First-principles data

## a parallel bilayer of GaSe-type InS on SnSe2 midway between AbC AbbA and AbC BccB stacking, sites lettered from the bottom, anions in capitals, strained to a common lattice
LDA results
remark: not checked against measurements
energy relative to AbC AbbA stacking: 23.34 meV per unit cell
vertical separation between the closest atomic planes of neighboring layers: 2.974 Å
potential step (top vacuum minus bottom vacuum): 16.2 mV